Simulation summary

With LAK on r²SCAN geometries, we obtain for Be-substituted 4H-SiC (P63mc, 2.78% of C atoms replaced, dopant density 1.3×10²¹ cm⁻³) (charge-neutral periodic doping, quasicubic site bonded to 4 silicon atoms, cell fixed to the undoped r2SCAN lattice, dopant site symmetry 3m, no spin-orbit interaction) (remark: not checked against measurements; another form is close in energy, and other methods may prefer it; the valence band edge is ill-defined) a calculated mean energy of the lowest minority-spin Be p level in the gap (above the valence band edge) of 0.85 eV, a calculated bottom of the lowest minority-spin Be p level in the gap (above the valence band edge) of 0.72 eV, a calculated top of the lowest minority-spin Be p level in the gap (above the valence band edge) of 0.99 eV, a filling of the lowest minority-spin Be p level in the gap of 96 % and a share on Be of the lowest minority-spin Be p level in the gap of 28 %.
With LAK on r²SCAN geometries, we obtain for a Zn atom (bonded to 4 O; 3.70 Å from the defect) at an O vacancy holding one H (charge -1; as H on metal; the missing O was bonded to 2 In and 2 Zn; nearest metals Zn at 1.8 Å, Zn at 2.0 Å, In at 2.3 Å, In at 2.7 Å and Zn at 3.4 Å) in amorphous ternary oxide containing indium and zinc in a mole ratio of 1 to 5 (remark: such values missed their lab check; a learned potential made the glass; it may ionize in a larger cell; metals trap two of the electrons, and in HSE06 such forms are almost never as stable as charge +1; the sign means little, as η is near 1) a ⁶⁷Zn NQCC (C_Q) of -20.5 MHz.
With r²SCAN, we obtain for a pair made of Ga-site Fe and O-site F (FeGa–FO) in beta-gallium(III) oxide (global-minimum configuration found for each charge state) (remark: the supercell may bias an open shell's anisotropy; not checked against measurements) a lowest eigenvalue of the elastic dipole tensor in charge state 0 (positive for lattice expansion) of 4.5 eV, a median of the three elastic dipole tensor eigenvalues for the defect with charge 0 (positive when the crystal tends to expand) of 5.3 eV and an elastic dipole tensor, max. principal value (q = 0, > 0 for expansion) of 8.2 eV.
Calculations on the reaction Al* + 3 F* + 2 N2H4(g) → Al vacancy + AlF3(N2H4)2(g) at a top Al atom (originally bonded to 6 F) on α-AlF3(01-12) at its sixfold site (1.92 nm² cell) with rev-vdW-DF2//r²SCAN+rVV10 (remark: not checked against measurements) yield an overall reaction energy per atom removed of 2.13 eV.
Calculations on Be_i at the interstitial-type Frank partial in silicon (Si) [No. 227] (Burgers vector 1/3⟨111⟩, line along ⟨110⟩, fault plane (111), core structure: 5/7 ring, with every atom fourfold, one defect per 15.4 Å of line) with HSE06 on r²SCAN geometries (remark: the same calculation in r2SCAN missed its lab check) yield an Eb to the dislocation (Eb > 0 attractive), EF at midgap, q_core = 0, q_bulk = +1 of 1.23 eV, an Eb to the dislocation (q = +2, Eb > 0 attractive) of 0.90 eV and an Eb to the dislocation (q = 0, Eb > 0 attractive) of 1.55 eV.
With BEEF-vdW on rev-vdW-DF2 geometries, we obtain for an ordered monolayer of the alcohol C8H18O (R-OH → RO* + ½ H2, R = octyl) on bare Pt(111) (3.75 molecules per nm², 1 per cell) (remark: this kind of calculation missed its lab check; such changes were mostly too negative) a WF shift vs. uncoated substrate of -0.91 eV.
Calculations on an O atom (of a hydroxyl; neighbours Zn at 1.96 Å (which has 4 O), In at 2.13 Å (5 O); H at 0.966 Å; 0.97 Å from the defect) at interstitial H (charge +1; as a hydroxyl; nearest metals Zn at 2.5 Å, In at 2.7 Å, Ga at 3.2 Å, Ga at 3.4 Å and Zn at 3.5 Å) in amorphous InGaZnO4 with a low mass density of 5.24 g cm⁻³ (spectral broadening 1 eV, measured ZnO peak used as the energy calibration standard) with r²SCAN with a full core hole (remark: such values missed their lab check; a learned potential made the glass) yield a leading-edge position of the O K-edge XAS at σ_abs = 0.25 Mb of 533.38 eV, an intensity-weighted mean energy of the O K-edge absorption (528–548 eV) of 539.38 eV, a X-ray absorption peak energy Ep (O K edge, 1st of 4 peaks) of 535.7 eV, an O K-edge absorption peak energy (2nd of 4 peaks) of 539.2 eV, a position of the 3rd of 4 oxygen K-edge X-ray absorption peaks of 542.6 eV and an O K-edge XAS peak position (4th of 4 peaks) of 545.8 eV.
With r²SCAN-D4/SMD//B3LYP-D4, we obtain for the aqueous cleavage of the Si-Si bond of SiF2-Si on an edge of a ten-atom cage cut from silicon and capped with H, as on a (100) face (a cluster model of silicon) by OH⁻ with N(CH3)4⁺ (3 further explicit waters, etchant at 1 mol/L, its parts already together, associative path) (remark: this method missed its lab check; no saddle was found, so a constrained structure stands in for it) a relative Gibbs energy of TS1 (Si-O bond forming and H transfer, 25 °C, separated reactants taken as zero) of 38.2 kJ mol⁻¹.
Calculations on C on O's site with added H near the interface of amorphous Al2O3 on amorphous InGaZnO4 (3.5 Å into the amorphous InGaZnO4 from interface 2) with HSE06 (remark: one site in one model; this method missed its lab check) yield a C-13 A_iso for the atom with the most unpaired spin in the +2 charge state of 32.1 MHz.
Calculations on a vacancy of O next to interstitial H in HfZrO4 [Pc] (on the O site with 2 Hf + 2 Zr neighbours at a mean 2.19 Å, net spin 0 μB at charge -1 and 1 μB at charge -2, in a metastable form at charge -2) with r²SCAN + one-dimensional multiphonon theory with HSE06 coupling (remark: one charge would lose its carrier to a band; from an extrapolated curve; such values missed their lab check badly, and real capture can be far faster) yield a direct nonradiative multiphonon electron capture cross section at T = 300 K, initial charge state -1 of 1.4e-18 cm².
Calculations on a short-circuited Mo(110)/Hf0.5Zr0.5O2(001)/Mo(110) capacitor with a polar Pca2_1 film (8 cation monolayers, ordered alloy, bcc Mo epitaxially strained to the film, abrupt interfaces, single domain, cubic fluorite reference for P, modified top interface (outermost cations all Al, 1/2 O vacancies per outermost cation), P directed from the film into the top electrode) with TASK on r²SCAN+rVV10 geometries (remark: not checked against measurements) yield an out-of-plane electric field E_film (negative if opposed to the polarization P) of -3.5 MV/cm.
Calculations on the reaction I(g) → I(surface) on bare Au(100) following iodine adsorption, 3.0 × 10¹⁴ cm⁻² I added (1.34 nm² supercell) with RPBE//r²SCAN+rVV10 (remark: r2SCAN+rVV10 missed its lab check) yield a cumulative average reaction energy up to this coverage, starting from zero of -1.72 eV.
Calculations on an In atom (bonded to 6 O; to 4 O without the defect; 3.11 Å from the defect) at interstitial H (charge -1; as a hydroxyl; nearest metals In at 2.6 Å, In at 2.6 Å, In at 2.7 Å, Ga at 3.1 Å and In at 3.1 Å) in amorphous In-Ga-Zn oxide (In:Ga:Zn = 4:1:1) with HSE06 on r²SCAN geometries (remark: such values missed their lab check, which had only other elements; a learned potential made the glass; metals trap two of the electrons, and in HSE06 such forms are almost never as stable as charge +1; includes a lasting rearrangement of the glass) yield an indium-115 quadrupolar coupling C_Q of -275 MHz.
Calculations on diffusion of the interstitial H along the Σ5 (210)[001] symmetric tilt grain boundary in fluorite NiSi2 with GGA-PBEsol (remark: not checked against measurements) yield a migration barrier along [001] of 1.03 eV, a migration barrier along [1-20] of 1.11 eV, a migration barrier along the easiest direction, referenced to bulk of 0.62 eV and a migration barrier in the easiest direction minus the bulk's, plus the segregation energy of -0.53 eV.
With optB88-vdW//rev-vdW-DF2, we obtain for the reaction AlH3(N(CH3)3)* → AlH2(N(CH3)3)* + H* on Mo(110) precovered with 2.9 (CH3)3CN per nm² (1.75 nm² cell) (remark: the same calculation in rev-vdW-DF2 missed its lab check on clean surfaces' barriers; the clean surface's cell may differ in width) a ΔΔE_TS (covered − clean, each vs. gas phase) of 0.93 eV.
Calculations on the reaction Cl* + H* → HCl(g) (recombinative desorption) at two top atoms that face each other across a trough (Ge-Cl and Ge-H) on otherwise hydrogen-terminated Ge(110) surface (1.36 nm² supercell) with RPBE//r²SCAN+rVV10 (remark: not checked against measurements) yield a net reaction energy to the desorbed, separated products of 1.77 eV.
With r²SCAN+rVV10//rev-vdW-DF2, we obtain for the reaction Al(N(CH3)2)3* → Al(N(CH3)2)2* + N(CH3)2* on Al/Ni-terminated NiAl(110) precovered with 3.0 (EtCp) per nm² (supercell area of 1.64 nm²) (remark: the same calculation in rev-vdW-DF2 missed its lab check on clean surfaces' barriers; it may split as it lands; the layer rearranges into a higher form than its reference, and a lower one may exist) a transition-state energy relative to the adsorbed reactant of 1.91 eV.
Calculations on cubic SiC (3C, F-43m) doped with 7.6×10²⁰ cm⁻³ Mg (1.56% of the C sites) (neutral dopants in a periodic supercell, lattice constants fixed at the undoped r2SCAN values, 3m site symmetry, without SOC) with r²SCAN (remark: not checked against measurements; another form is close in energy, and other methods may prefer it; one dopant per cell can't show mixed charge states) yield a no. of free carriers per dopant (host conduction or valence band) of 0.00.
Calculations on a bilayer heterojunction with a PtS2 top layer and a polar CuGaP2Se6 bottom layer (√3×√3 on 1×1 cells, rotated by 30°, the polar layer strained to fit) with r²SCAN+rVV10 (remark: not checked against measurements) yield a CuGaP2Se6 layer biaxial strain of -3.29 % and a PtS2 layer biaxial strain of 0.00 %.
Calculations on the F-43m phase of BAs with Si-for-As substitution at 6.25% of the As positions (doping level 2.3×10²¹ cm⁻³) (periodic charge-neutral doping, pristine r2SCAN lattice constants, SOC not included) with LAK on r²SCAN geometries (remark: not checked against measurements) yield a Fermi level position below the VBM in a rigid-band model of the undoped host with the same number of holes of 0.590 eV and a Fermi-level DOS of the undoped crystal in the rigid-band approximation (RBA) at the same hole density p of 6.5e+21 per eV per cm³.
Calculations on the band of the Hf-O stretch of O bonded to two Hf and Ru (the lower in wavenumber of 2 such; one mode per cell) at the reacting site after the step O-H* + RuCp2 → O-Ru(C5H5)* + CpH on hydroxylated monoclinic HfO2(-111), with 2.3 terminal OH and 2.3 bridging OH per nm² (1.3 nm² cell) with GGA-PBEsol (remark: not checked against measurements; the product may have lower forms; less sure, as it couples to atoms that were held; rough, from few k-points) yield an infrared intensity per cell, sum of the two in-plane polarizations of 120 km/mol.
With r²SCAN+rVV10//rev-vdW-DF2, we obtain for the reaction SiClCH3* → SiCH3* + Cl* on Mo/Si-terminated tetragonal MoSi2(110) (remark: the same calculation in rev-vdW-DF2 missed its lab check) a transition-state energy relative to the adsorbed reactant of 0.03 eV.
With LDA, we obtain for the polar Pca2₁ phase of Hf0.5Zr0.5O2 with 12.5 cat.% Sc and compensating vacancies on 3.12% of O sites ((001) thin film, in-plane biaxial strain +2%, one Hf14Zr14Sc4O62 quasirandom supercell, homogeneous ferroelectric switching along the polar/spacer layer-exchange path) (remark: not checked against measurements) an energy barrier to polarisation reversal, ΔEb of 37.1 meV per formula unit, an energy difference between the reversed and initial states at fixed dopant positions of 22.4 meV per formula unit and a switched charge density along c divided by two (Ps) of 39.6 μC/cm².
Calculations on the band of the N-H stretch of weakly hydrogen-bonded NH bonded to three Al (2 modes per cell) at the reacting site before the step O-H* + MoO2Cl2 → O-MoO2Cl* + HCl on AlN(10-10) surface with each top-layer Al capped by one OH and each top-layer N by one H (0.9 nm² surface cell) with rev-vdW-DF2 (remark: not checked against measurements) yield an IR intensity per cell with the field normal to the surface of 34 km/mol.
With all-electron r²SCAN ΔSCF on r²SCAN+rVV10 geometries, we obtain for a C atom (bonded to 3 H and Si; one of 2 alike) of gaseous dimethylsilane (SiH2Me2) (isolated molecule) a ΔEB(C 1s) relative to C bound to 4 H in CH4(g) of -0.71 eV.
Calculations on the reaction Ru(C6H6)(tmm)* + O* → Ru(cyclo[CCHCHCHCHCH])(tmm)* + OH* on Ru(0001) (tmm: trimethylenemethane) with harmonic transition-state theory on rev-vdW-DF2 (remark: this method missed its lab check on barriers; an adsorbate's ring lies on the surface, and has nearly left its metal) yield a log10(k_rev/s⁻¹) at 300 °C, per site at unit coverages of -21.8.
Calculations on the cleavage of the Ge–Si bond by aqueous HF2⁻ in the Ge(SiH3)(OH)2-SiH3 cluster model of SiGe (6 extra explicit H2O, [etchant] = 1 M, associative pathway) with ωB97M-V/SMD//B3LYP-D4 (remark: this method missed its lab check) yield an electronic energy of the reactant complex relative to the isolated reactants of -41.2 kJ mol⁻¹, an electronic energy ΔE of the first intermediate (an adduct) with the separated reactants as zero of -21.9 kJ mol⁻¹, an electronic energy ΔE of the second TS (rupture of the Ge–Si bond) measured from the separated reactants of 82.3 kJ mol⁻¹, an electronic energy of the bond-cleaved second intermediate (new substituent at the center) measured from the reactants at infinite separation of 79.8 kJ mol⁻¹, a third transition-state electronic energy for 2 hydrogen transfers, referenced to infinitely separated reactants of 93.6 kJ mol⁻¹ and a relative electronic energy of the product complex (separated reactants set to zero) of -62.6 kJ mol⁻¹.
With PBE0-D3(BJ)/SMD//B3LYP-D4, we obtain for H3PO4-induced splitting of Sn(OH)3-OSn(OH)3 (SnO2 model cluster) at its Sn–O bond under aqueous conditions (1 further explicit water, etchant at 1 mol/L, an alternative to the lowest path found, a path on which the metal first binds the new group) (remark: this method missed its lab check; the metal has fewer neighbors than in many solids, so may react far more easily than its film; the metal may hold too few waters; ωB97M-V's barriers on metals are below measured ones; forms with a further bridge, which can be much lower, were left out) a Gibbs free energy of activation ΔG‡ at 25 °C for the greatest climb from the reactants or any previously reached minimum of 37.7 kJ mol⁻¹.
Calculations on a pair made of Al-site Mg and Al-site Ge (MgAl–GeAl) in alpha-aluminum oxide (charge -1, spin 1/2, about C3 symmetry, nucleus: O with 4 Al at 1.83 to 2.00 Å, 4.22 Å from the atom with the most spin, mean of 3 alike) with HSE06 (remark: this charge is never the stable one) yield a spin-up minus spin-down p occupation in the atom's PAW sphere of 0.003 electrons.
With r²SCAN on HSE06 geometries, we obtain for B on C's site next to Be on Si's site in 4H-SiC [P63mc] (4H polytype, charge -2, spin 1/2, on the hexagonal site of Si and the quasi-cubic site of C, about Cs symmetry, nucleus: C with 3 Si at 1.84 Å and 1 Be at 1.85 Å, 3.13 Å from the atom with the most spin) (remark: in a test radical the isotropic part was over 25% off the all-electron value) an isotropic HFCC for ¹³C of 16.4 MHz and an axial component b of the carbon-13 hyperfine tensor (A∥ = a + 2b) of 3.03 MHz.
With HSE06, we obtain for interstitial Ag (Ag_i) in monoclinic zirconium dioxide (ground-state configuration along the migration path) (remark: a rival form or path lies close; the supercell may bias an open shell's anisotropy; not checked against measurements) a lowest principal value of the defect elastic dipole, q = +2, Fermi energy at the valence-band maximum (expansion positive) of 6.6 eV, an elastic dipole tensor, middle principal component, q = +2, EF at VBM, positive if the defect expands the lattice of 17.6 eV and a largest elastic dipole eigenvalue at charge +2, Fermi energy at the valence-band maximum (positive if the lattice expands) of 20.1 eV.
With HSE06, we obtain for a V_N–H complex near the pseudomorphic Al0.25Ga0.75N/GaN(0001) interface (1.0 Å into the Al0.25Ga0.75N from interface 1, the Ga face, (0001), of GaN against Al0.25Ga0.75N) (remark: one site in one model; this method missed its lab check) an isotropic Ga-69 hyperfine coupling constant of the atom with the largest spin density, charge state +1 of 788.6 MHz.